DFT results

- zinc-blende ZnSe (space group F-43m), vacancy of Se, charge +2, atom: Se with 4 Zn at 2.37 to 2.49 Å, 4.0 Å from the defect: r2SCAN ΔSCF (remark: such values missed their lab check, which had only other elements) Se 3d core-electron binding energy shift (ΔCEBE) relative to the pristine lattice 0.76 eV, initial-state Se 3d binding-energy shift with respect to the pristine crystal 0.76 eV, core-hole screening component of the selenium 3d XPS chemical shift vs. the defect-free crystal 0.00 eV
- SiH2I2* → SiH2I* + I* on the Si-terminated NiSi2(111) surface with 5.2 CH2CHCH2/nm² preadsorbed, 1.15 nm² cell: RPBE//rev-vdW-DF2 (remark: the layer has a lower arrangement that the search missed; the barrier may be too high, as the path starts above the reactants' lowest state; the surface itself rearranges; the layer rearranges into a higher form than its reference, and a lower one may exist; the search may have missed a lower arrangement of the layer; only an estimate, as no saddle converged; it binds differently on the clean surface) ΔE_TS relative to the clean surface (gas-phase reference for both) 2.29 eV
- amorphous In-Ga oxide (In:Ga = 1:2), Ga atom (bonded to 6 O at 1.89 to 2.08 Å), defect-free, quenched sample 8: HSE06 on r2SCAN geometries (remark: such values missed their lab check; a learned potential made the glass; the sign means little, as η is near 1) C_Q(⁷¹Ga) -10.2 MHz
- acetylacetone (enol) adsorbed on GaN(10-10), with one F on each top Ga and one H on each top N, coverage 1.01 per nm², intact: r2SCAN+rVV10 (remark: not checked against measurements) adsorption energy E_ads (negative = exothermic) -0.88 eV